Simulation summary

Formula, Space group, Case, Method, Result, observed
Fe13Ti7O30, P1, -, r2SCAN+U, weight fraction released as O2 in the first step 1.0 %, -
NiAs-type TiAs, -, -, r2SCAN+rVV10, shear modulus μ 74 GPa; Young's modulus 187 GPa, -
Cu2ZnSiSe4, P-42_1m, -, r2SCAN, crystal density 5.26 g cm⁻³; energy above the convex hull of competing phases 21 meV atom⁻¹; cohesion energy 3.48 eV/atom, "Cu2ZnSiSe4 (orthorhombic, Pmn21): density = 5.22 g/cm³"
Cu2SiSe3, Imm2, -, HSE06, theoretical bandgap energy 0.62 eV, -
Rb2Pd2S3, Fmmm, -, r2SCAN+rVV10, theoretical minimum direct band gap 1.45 eV, -
Ag6GaGe, P-6m2, -, r2SCAN, crystal density 9.54 g cm⁻³; energy above the convex hull of competing phases 86 meV atom⁻¹; cohesion energy 2.91 eV/atom; DOS at the Fermi level 0.29 per eV per atom, -
Ca2AlSbO6, P2_1/c, -, r2SCAN+rVV10, average volume per atom 10.9 Å3/atom, -
PaBO4, I4_1/amd, -, HSE06, total magnetic moment per atom 0.00 μB/atom, -
HfTi2Mo3C6, P6_3/mcm, (10-12) surface, r2SCAN, γ_surf 3.02 J m⁻², -
HoMg2, P63/mmc, -, r2SCAN, elongation ratio of the Wulff shape 1.03; flatness of the equilibrium crystal habit 1; dominant facet family's share of the equilibrium crystal shape (ECS) area 31 %; mean specific surface energy of the Wulff polyhedron 1.00 J m⁻²; Wulff shape sphericity Ψ 0.98; proportion of the equilibrium crystal habit covered by {0001} faces 4 %, -
TaAu2, I4/mmm, (110) surface, r2SCAN, E_vac − EF 4.86 eV, -
Ti5Os8Ge3, Pm-3m, -, r2SCAN, shear modulus μ 144 GPa; Young's modulus 367 GPa, -